Simulation summary

At the SevenNet-l3i5 (machine-learned potential) level, N2NbV [Imm2, #44] shows an E_f of -1.01 eV per atom.

At the DFT (PBEsol) level, Bi2CsHg2Rb [P4mm, #99] shows an E_f of -0.29 eV per atom.

At the r2SCAN+rVV10+SOC level, Na2Pb2S3 [C2/m] shows an E_f of -0.87 eV per atom.

According to hybrid DFT (HSE06), Ag2Br4Zn [I-4, #82] has an E_f of -0.80 eV per atom.

At the r2SCAN+SOC level, AsBi2Y3 [P-3m1, #164] shows an E_f of -1.34 eV per atom.

At the SevenNet-l3i5 (machine-learned potential) level, As3Mg2PSi2 [C2, #5] shows an E_f of -0.34 eV per atom.

At the DFT (PBEsol) level, AcAs4Cs2LaLi4 [C2/m, #12] shows an E_f of -0.89 eV per atom.

According to DFT (PBEsol), Ta4Nb3V [P4/mmm] has an E_f of 0.02 eV per atom.

According to SCAN+rVV10, ZrTaSi2Te2 [Imma] has an E_f of -0.59 eV per atom.

At the DFT (PBEsol) level, CsRb3SeTe [I212121, #24] shows an E_f of -1.03 eV per atom.

According to DFT (LDA), Ca2HgI4 [R-3m, #166] has an E_f of -1.68 eV per atom.

According to DFT (PBEsol), C4TaTi2W [P2/m, #10] has an E_f of -0.69 eV per atom.

At the optPBE-vdW level, Sc2Ti4O11 [C2/m] shows an E_f of -3.35 eV per atom.

According to DFT (r2SCAN), Cd2HgMg3S6 [P3m1, #156] has an E_f of -1.14 eV per atom.

According to vdW-DF, CCuLa2Pt [P4/mmm, #123] (remark: doubtful: it includes the strain energy of another functional's geometry) has an E_f of -0.41 eV per atom.

According to RPA@r2SCAN, PV3 [Pm-3n, #223] has an E_f of -0.62 eV per atom.